compound; case; functional; remark; E_a,app (from the gas-phase reactant) [eV]
SiH2I2* dissociation to SiHI2* + H* on the Ru/Si termination of CsCl-type RuSi(110), Cl-precovered at 7.2 nm⁻²; lateral cell area: 0.97 nm²; r²SCAN+rVV10//rev-vdW-DF2; "the same calculation in rev-vdW-DF2 missed its lab check on clean surfaces' barriers; the surface itself rearranges; the layer rearranges into a higher form than its reference, and a lower one may exist; any barrier to entering the layer is left out"; 0.19
dissociation of adsorbed SiH3N(CH3)2 into adsorbed N(CH3)2 and SiH3 on the Si-terminated NbSi2(10-12) surface precovered with 13.7 silicon atoms per nm²; lateral cell area: 1.53 nm²; optB88-vdW//rev-vdW-DF2; "the same calculation in rev-vdW-DF2 missed its lab check on clean surfaces' barriers; the layer has a lower arrangement that the search missed; the surface itself rearranges"; -0.47